Simulation summary

formula, system, method, remark, result
B3 AlP, "chromium-on-aluminum substitution, net charge: +1, unpaired electrons: 2, free-carrier scattering omitted", HSE06 (partly with r2SCAN force constants) + T-matrix and Boltzmann transport, the same calculation in r2SCAN missed its lab check on dopants that give free carriers; the defect's scattering is probably a little low; leaves out scattering by the defect's spin or reorientation, defect density required to reduce the lattice thermal conductivity by 10% at room temperature 1.3e+19 cm^-3; defect density required to reduce the lattice thermal conductivity by 50% at room temperature 1.8e+20 cm^-3
Cd–S bond cleavage in Cd(OH)(H2O)2-SH (a cluster model of CdS) by HCl in aqueous solution, "3 extra explicit H2O, [preassociated etchant] = 1 M, via initial coordination of the entering group to the metal", ωB97M-V/SMD//B3LYP-D4, "this method missed its lab check; the metal has fewer neighbors than in many solids, so may react far more easily than its film; the metal may hold too few waters; ωB97M-V's barriers on metals are below measured ones", Gibbs energy of activation at 25 °C taken as the largest increase from the reactants or any preceding minimum 58.1 kJ mol⁻¹; log10 of the pseudo-first-order Eyring rate constant per bond in s⁻¹ at 25 °C and 1 mol/L preassociated etchant 2.6